Computed values

At the PBE0 level, Cs2CuScCl6 (P-3m1) shows a calculated band gap of 4.4 eV. At the PBEsol level, GeSi7 (Pm) (remark: doubtful: it includes the strain energy of another functional's geometry) shows an E_form of 0.0 eV/atom. According to HSE06, NaBiTe2 (R-3m) has a calculated band gap of 1.6 eV. According to PBE, Cr4MgO8 (F-43m) (FM) has a calculated band gap of 0.0 eV. At the LDA level, AsBrNaY (R3m) (external pressure of 6 GPa) (remark: without LO-TO splitting) shows a maximum zone-center phonon frequency (no LO-TO splitting) of 230 cm^-1. According to PBE, CuAu-ordered InGaSb2 (P-4m2) (-1.2% uniaxial strain along [100]) has a mean atomic volume of 34 Å³ per atom. According to RPBE, Ag2Co3Fe3Ga2 (P4mm) has an average DOS within approximately ±0.2 eV of the Fermi level of 0.591 states/eV per atom, an electron spin polarization in an energy window around E_F of -43.67 % and a largest local magnetic moment (spin contribution) of 2.955 μ_B. At the EAM (force field) level, Al6CoPt3 (P3m1) (+0.8% isotropic strain within the (0001) plane) shows a mean atomic volume of 16 Å³ per atom.